Calculated properties

| compound | space group | theory | remark | RPBE energy of CO2 fragments coadsorbed on neighboring sites [eV] |
|---|---|---|---|---|
| Ga2LuNi(010) surface | Cmcm, no. 63 | RPBE | on (010), C next to Lu, O to Ga and Lu | -1.74 |
| Ge7Ni16Zr6(110) surface | Fm-3m, no. 225 | RPBE | on the Zr2Ni8Ge3 side of (110), C next to Ni and Zr, O to Zr | -2.62 |